DFT results

1. trigonal BiSbSeS₂ (P3m1): r2SCAN+D4 density 5.89 g/cm³
2. Cu2CdGeS4 (P-42c): the Wannier-Mott model (on r2SCAN's masses and permittivity) radius of the exciton by the Wannier-Mott model 42.9 Å, binding energy of the exciton by the Wannier-Mott model 0.020 eV
3. orthorhombic ZnAlSbSe (Pmm2): r2SCAN+rVV10 density 4.72 g/cm³, energy above competing phases 70 meV/atom, cohesive energy 3.19 eV/atom
4. tetragonal SrMg₂Al₂ (I4/mmm): PBEsol volume 24.8 Å³ per atom